Crystal  Case  Functional  Remark  Result
α-quartz SiO2(0001) with a geminal silanol density of 9.7 nm⁻²  C atom (in C12H33N4Zr; bonded to 2 H, N and C; C-N 1.45 Å, C-C 1.53 Å; one of 3 alike) of reacted Zr(NEtMe)4 (turned into C12H33N4Zr (with H from the slab, on O)), coverage = 0.70/nm2  r2SCAN+rVV10  other products may be lower  smallest bonded C–H distance 1.09 Å; maximum bond distance r_max(C–H) 1.10 Å; height along the surface normal, measured from the adsorbate-free slab's topmost heavy atom 5.5 Å
clean Ru(0001)  C atom (in CH3; bonded to 3 H, and to 2 Ru of the surface) of the adsorbed product of the step AlMe3 → AlMe2* + Me*, coverage = 0.99/nm2  r2SCAN+rVV10  the product may have lower forms  smallest bonded C–H distance 1.10 Å; maximum bond distance r_max(C–H) 1.16 Å; minimum adsorbate–substrate bond length d(C–Ru) 2.18 Å; max. C-Ru bond length (adsorbate-substrate) 2.36 Å; height along the surface normal, measured from the adsorbate-free slab's topmost heavy atom 1.9 Å